formula & symmetry & method & result \\
\hline
TaO & Pm-3m & PBEsol with spin–orbit coupling & temperature coefficient of resistance (TCR) at room temperature 0.39 % per K; resistivity ρ at T = 77 K 2.6 μΩ cm; ρ_wire (8 nm, 300 K, best of three axes) 35 μΩ cm; electronic mean free path λ at room temperature weighted by contribution to the current 6.2 nm; Drude relaxation time at room temperature 9.0 fs; Wiedemann–Franz electronic thermal conductivity at room temperature 38 W/mK \\
alpha-SrGeO3 & - & r²SCAN & average on-site force constant of Sr 106 N/m; average on-site force constant of Ge 600 N/m; average on-site force constant of O 241 N/m \\